Calculated properties

Task: estimate the r2SCAN+U result for NiGeF6 [R-3].
Answer: volume per atom 11.5 A^3/atom

Task: estimate the r2SCAN meta-GGA result for TiAuIn [P63/mmc].
Answer: volume per atom 18.8 A^3/atom